Computed values

At the HSE level, monoclinic ordered Ge0.625Si0.375 in Cm ((010)-plane biaxial strain: -1%) shows an a-axis length of 12.96 angstrom, a unit-cell edge length b of 3.967 angstrom, a c lattice constant of 6.770 angstrom, a mass density of 4.335 g/cm³, an average nearest-neighbor distance of 2.391 angstrom and a min. Si–1NN distance of 2.378 angstrom.
At the r2SCAN-L level, PdAuIn2 in P-3m1 (+3% biaxial strain in the (0001) plane) shows a density of states N(E) averaged over approximately EF ± 0.2 eV of 0.427 states/eV per atom, a Fermi velocity averaged over the Fermi surface of 9.164 10⁵ m/s, an energy relative to the unstrained structure of 15.56 meV per atom and a mean in-plane normal stress in the tension-positive convention of 3.528 GPa.
According to r²SCAN, Li2S in Pnma (-1% biaxial strain in the (100) plane) has an energy relative to the unstrained structure of 0.938 meV per atom and a mean in-plane normal stress in the tension-positive convention of -1.074 GPa.
At the HISS level, orthorhombic dicobalt nitride (Co2N) in Pnnm (+5.4% [010]/[100] shear strain) (remark: doubtful: it relaxed to a cell whose proportions differ from the given one's by over 8%) shows a frequency of the lowest Γ-point optical mode (negative values denote imaginary frequencies) of -922.4 cm⁻¹.